Q: What does r²SCAN+rVV10 give for HgZnTe2 [R3m, No. 160]?
A: The static dielectric constant is 16.

Task: estimate the r2SCAN meta-GGA result for Sr3LuAlO6 [R-3c].
Answer: static dielectric constant 14

Task: estimate the r²SCAN+D4 result for Hg(SCN)Cl [Pnma].
Answer: static dielectric constant 10

Task: estimate the r²SCAN+rVV10 result for NaAlTe2 [I4/mcm, No. 140].
Answer: static dielectric constant 14

Task: estimate the r²SCAN+rVV10 result for Rb2Ga12Se13 [P-6, No. 174].
Answer: static dielectric constant 8

Q: What does r²SCAN+rVV10 give for Rb2CuRhBr6 [P-3m1]?
A: The static dielectric constant is 9.

Q: What does r²SCAN+rVV10 give for Rb4K6Tl5Cl15 [C2/m, No. 12]?
A: The static dielectric constant is 16.

Task: estimate the r2SCAN meta-GGA result for RbHClF [Cm, No. 8].
Answer: static dielectric constant 4